DFT results

At the DFT-HSE06 level, neutral v_As (site 1 of 2) in Y8SiAs4S3 (R-3m, rhombohedral) (32-atom supercell, elemental reference states) (remark: doubtful: it includes the strain energy of another functional's geometry) shows a formation energy of 3.99 eV.

According to DFT-PBEsol, neutral v_N (next to 1 Cr, 4 Nb and 1 Ta) in Ta2NbCr5N4 (P4mm, tetragonal) (48-atom supercell, elemental reference states) (remark: doubtful) has a formation energy of 2.72 eV.

At the DFT-HSE06 level, neutral Au_Pd in SrPd3Au2 (P6/mmm, hexagonal) (36-atom supercell, elemental reference states) (remark: doubtful: it includes the strain energy of another functional's geometry) shows a formation energy of -0.17 eV.

According to PET-OMat-S (machine-learned potential), neutral P_Fe in hexagonal MnFeP (27-atom supercell, elemental reference states) (remark: doubtful: it relaxed to a cell whose proportions differ from the given one's by over 8%) has a formation energy of 2.63 eV.

According to DFT-HSE06, neutral H_i in YAgZrS4 (Imma, orthorhombic) (28-atom supercell, elemental reference states) (remark: doubtful: it includes the strain energy of another functional's geometry) has a formation energy of 1.26 eV.

According to DFT-HSE06, neutral Ga_As (site 3 of 3) in Ga6PAs5 (P-4m2, tetragonal) (24-atom supercell, elemental reference states) (remark: doubtful: it includes the strain energy of another functional's geometry) has a formation energy of 2.58 eV.

According to DFT-r2SCAN, neutral v_B (site 1 of 2) in Ca4PrB3O10 (Cm, monoclinic) (36-atom supercell, elemental reference states) has a formation energy of 8.23 eV.

According to AM05, neutral v_As (site 2 of 5) in Ga6Al2P3As5 (Pm, monoclinic) (32-atom supercell, elemental reference states) (remark: doubtful: it includes the strain energy of another functional's geometry) has a formation energy of 3.46 eV.

According to DFT-r2SCAN, neutral F_i in RbSbTe2 (R-3m, rhombohedral) (28-atom supercell, elemental reference states) has a formation energy of -2.69 eV.

At the r2SCAN+rVV10 level, neutral Rh_As in BaFeRhAs2 (I-4m2, tetragonal) (25-atom supercell, elemental reference states) (remark: doubtful: the cells may be in different spin or electronic states, so their differences needn't come from the stated change) shows a formation energy of 1.01 eV.

According to r2SCAN+D3(BJ), neutral Va_S in V2S (P4/nmm, tetragonal) (24-atom simulation cell, V-rich chemical potentials) has a formation energy of 0.82 eV.

At the DFT-r2SCAN level, neutral v_Mo (site 1 of 3) in Nb3Mo3Al2C4 (P3m1, trigonal) (48-atom supercell, elemental reference states) shows a formation energy of 0.92 eV.

According to DFT-HSE06, neutral v_P (site 4 of 7) in Al6BP7 (R3m, rhombohedral) (56-atom supercell, elemental reference states) (remark: doubtful: it includes the strain energy of another functional's geometry) has a formation energy of 4.32 eV.

According to DFT-r2SCAN, neutral v_Ag (2-fold site) in Ag3SbF12 (P-1, triclinic) (32-atom supercell, elemental reference states) has a formation energy of 3.48 eV.

According to AM05, neutral Sc_Sn in Sc6Sn2O (P-3m1, trigonal) (27-atom supercell, elemental reference states) (remark: doubtful: it includes the strain energy of another functional's geometry) has a formation energy of 2.24 eV.

According to SevenNet-l3i5 (machine-learned potential), neutral v_O (site 4 of 4) in Gd2Si2O7 (P21/c, monoclinic) (44-atom supercell, elemental reference states) has a formation energy of 5.95 eV.

At the DFT-HSE06 level, neutral Ba_Sr in Ba2SrCa (F-43m, cubic) (32-atom supercell, elemental reference states) (remark: doubtful: it includes the strain energy of another functional's geometry) shows a formation energy of 0.10 eV.

According to DFT-HSE06, neutral H_i in In5Ga3Te8 (I4/mmm, tetragonal) (32-atom supercell, elemental reference states) (remark: doubtful: it includes the strain energy of another functional's geometry) has a formation energy of 0.38 eV.

At the DFT-HSE06 level, neutral v_Zr in Hf2ZrC3 (C2/m, monoclinic) (24-atom supercell, elemental reference states) (remark: doubtful: it includes the strain energy of another functional's geometry) shows a formation energy of 10.94 eV.

According to DFT-HSE06, neutral Ag_i in CaPd2Ag4 (I4/mmm, tetragonal) (28-atom supercell, elemental reference states) (remark: doubtful: it includes the strain energy of another functional's geometry) has a formation energy of 2.84 eV.

According to r2SCAN+SOC, a neutral Pt interstitial in BaPt2Zn2 (I4/mmm) (25-atom cell, from the pure elements) (remark: doubtful: it includes the strain energy of another functional's geometry) has a formation energy of 1.18 eV.

At the DFT-r2SCAN level, neutral Ir_Mg in MgYIr4 (F-43m, cubic) (24-atom supercell, elemental reference states) shows a formation energy of 2.76 eV.

According to OFR2, neutral v_Zn in Mg2ScZn (F-43m, cubic) (32-atom supercell, elemental reference states) (remark: doubtful) has a formation energy of 1.88 eV.

According to DFT (LDA), a neutral Ga-on-P antisite (site 1 of 6) in Ga7P6As (R3m) (42-atom cell, from the pure elements) (remark: doubtful: it includes the strain energy of another functional's geometry) has a formation energy of 2.41 eV.

According to DFT-PBEsol, neutral v_O (4-fold site) in FeB2O4 (C2/c, monoclinic) (28-atom supercell, elemental reference states) (remark: not the ground state) has a formation energy of 5.39 eV.

According to DFT-r2SCAN, neutral N_i in NbMoPt14 (P4/mmm, tetragonal) (32-atom supercell, elemental reference states) has a formation energy of 2.37 eV.

At the DFT-HSE06 level, neutral v_Y (site 3 of 3) in Y2Se3 (C2/m, monoclinic) (30-atom simulation cell, Y-rich chemical potentials) (remark: doubtful: it includes the strain energy of another functional's geometry) shows a formation energy of 8.03 eV.

At the MACE-MPA-0 (machine-learned potential) level, neutral In_Ga (next to 1 As and 3 P) in In2GaP2As (Cm, monoclinic) (36-atom supercell, elemental reference states) shows a formation energy of 0.22 eV.

According to r2SCAN+rVV10, neutral Te_W (site 1 of 2) in W2TiMoTe8 (Pmm2, orthorhombic) (24-atom supercell, elemental reference states) has a formation energy of 2.58 eV.

At the DFT-r2SCAN level, neutral v_Sc (next to 11 Sc and 1 Ta) in Sc8Ta (I4/mmm, tetragonal) (27-atom simulation cell, Ta-rich chemical potentials) shows a formation energy of 1.95 eV.

According to DFT-HSE06, neutral Fe_Si (9-fold site) in Zr2FeSi2 (C2/m, monoclinic) (30-atom supercell, elemental reference states) (remark: doubtful: it includes the strain energy of another functional's geometry) has a formation energy of -0.48 eV.

At the MS0 level, neutral N_i in In3GaAl3N7 (Cm, monoclinic) (42-atom supercell, elemental reference states) (remark: doubtful: it includes the strain energy of another functional's geometry) shows a formation energy of 3.61 eV.